Simulation summary

[DFT (r2SCAN)] Al4Cu5 (I4/mmm, #139): atomic volume = 13 Å³/atom
[WC] Ba3GaO (Pm-3m): incompressibility = 39 GPa
[PET-OMat-S (machine-learned potential)] Al5IrTi2 (C2/m, #12): lowest optical-branch frequency at the BZ center (negative for an imaginary mode) = 43.88 cm^-1
[rev-vdW-DF2] TcPt3O6 (Cmmm): density of electronic states g(E) within roughly 0.2 eV on either side of the Fermi level = 0.483 states/eV per atom
[PET-OMat-S (machine-learned potential)] FeCo2InN (P4/mmm): lowest optical-branch frequency at the BZ center (negative for an imaginary mode) = 150.7 cm^-1
[GLLB-SC] Ba2SiTeSe3 (P2_1/m, #11) (remark: doubtful): directional harmonic mean hole mass ⟨1/m_h*⟩⁻¹ = 0.809 m₀
[DFT (r2SCAN)] Zn2Cd4S3Te3 (P3m1, #156): formation enthalpy = -0.7 eV per atom
[rVV10] InB2N3 (P6_3/m, #176): electron effective mass m* = 0.32 m₀
[PBEsol+SOC] CoLi3C4 (Immm, #71): net magnetization = 0.0 μB per atom
[MACE-MPA-0 (machine-learned potential)] NiVZr2Ge2 (P-4m2, #115): modulus of rigidity (Hill average) = 74.67 GPa, Hill-averaged Young's modulus = 190.8 GPa, elastic modulus C11 = 208.8 GPa, elastic modulus C12 = 111.4 GPa, elastic modulus C13 = 97.21 GPa, elastic modulus C33 = 258.3 GPa
[DFT-PBEsol] CuIr4Ti (F-43m, #216): lowest optical-branch frequency at the BZ center (negative for an imaginary mode) = -96.70 cm^-1
[hybrid DFT (HSE06)] Cd2PbSiBi4 (I-42m, #121): calculated E_g = 0.0 eV
[HSE06+D3] GaIn7Se4S4 (P3m1, #156), P = 1 GPa: atomic volume = 27 Å³/atom
[hybrid DFT (HSE06)] SnMgNa2Cl6 (R3, #146): calculated E_g = 4.5 eV
[DFT (r2SCAN)] PtCo2PdNi4 (Pmmm), +1% uniaxial strain along [100] (remark: doubtful: the cells may be in different spin or electronic states, so their differences needn't come from the stated change): net magnetization = 1.0 μB per atom
[DFT-PBEsol] Ir4MnSc (F-43m, #216), same cell size and shape as ScMnNi4: density of electronic states g(E) within roughly 0.2 eV on either side of the Fermi level = 0.728 states/eV per atom, spin polarization near E_F = 14.21 %, maximum site-projected spin moment = 3.383 μB
[GW (G0W0 from r²SCAN)] Ba2SrZr2SnO9 (P-3m1): calculated direct band gap = 5.936 eV
[non-SCC DFTB+LJ (tight binding)] C20H14N2 (P-1, #2), P = 3 GPa (remark: doubtful): electron effective mass m* = 6.30 m₀
[DFT-PBEsol] VTiCN (R3m, #160): atomic volume = 9 Å³/atom
[DFT-PBEsol] Ba2HgSbBi (Cmc21), +1.5% biaxial strain in the (001) plane: energy relative to the unstrained structure = 2.619 meV/atom, mean in-plane stress (negative in compression) = 0.770 GPa
[SG4] Ag4AuHf (F-43m, #216), same cell size and shape as HfAuCu4: density of electronic states g(E) within roughly 0.2 eV on either side of the Fermi level = 0.558 states/eV per atom
[DFT (r2SCAN)] NiGeO3 (Cmcm, #63): density ρ = 6.327 g/cm³, mean NN distance = 1.915 Å, a = 2.826 Å, lattice parameter b = 9.471 Å, c = 7.034 Å, average nearest-neighbor distance at the 8-coordinate Ni site = 2.282 Å
[SevenNet-l3i5 (machine-learned potential)] AlCoMg2 (P6_3/mmc, #194) (remark: without LO-TO splitting): highest Γ-point phonon frequency = 288 cm^-1
[MACE-MPA-0 (machine-learned potential)] Rb4SiO4 (P-1, #2), -2% uniaxial strain parallel to [100]: atomic volume = 21 Å³/atom
[DFT-PBEsol] Co6BGa2 (P-62m, #189), spin polarisation off: calculated E_g = 0.0 eV
[DFT-PBEsol] AlGaIn2Sb4 (R3m, #160): calculated E_g = 0.0 eV
[DFT-PBEsol] Au2NaRb3Sb2 (Pm, #6): directional harmonic mean hole mass ⟨1/m_h*⟩⁻¹ = 1.207 m₀, modulus of rigidity (Hill average) = 6.49 GPa, Hill-averaged Young's modulus = 17.42 GPa, Poisson's ratio (Voigt–Reuss–Hill average) = 0.343, polycrystalline longitudinal elastic wave velocity v_l = 2.191 km/s
[rev-vdW-DF2] Al2NP (R3m, #160): lowest optical-branch frequency at the BZ center (negative for an imaginary mode) = 151.2 cm^-1, reflectivity at 589 nm = 25.13 %, refractive index at 589 nm = 3.000, extinction coefficient at 589 nm = 0.170, refractive index at 193 nm = 2.191, extinction coefficient at 193 nm = 2.079
[WC] BaB2HfO6 (R-3, #148): directional harmonic mean hole mass ⟨1/m_h*⟩⁻¹ = 3.810 m₀
[hybrid DFT (HSE06)] Pb5SnSe3TeS2 (Cm, #8): calculated direct band gap = 0.589 eV
[DFT-PBEsol] WZn3N4 (I-42m, #121): lowest optical-branch frequency at the BZ center (negative for an imaginary mode) = 139.2 cm^-1
[DFT-PBEsol] NiCo3Lu2Si4 (C222, #21): formation enthalpy = -0.9 eV per atom